PbCs2I4 (C2/m)
functional: HSE06
volume per atom: 49.8 Å3/atom

Ga2CuAsS2 (I-4m2)
functional: HSE06
calculated Eg: 1.19 eV

TaFeRh2 (P4/mmm)
functional: r2SCAN
remark: doubtful
softest optical mode frequency at q = 0 (negative if unstable): 134.3 cm⁻¹

Al2Ga2Ba2Se7S (Cm)
functional: r2SCAN
calculated Eg: 2.44 eV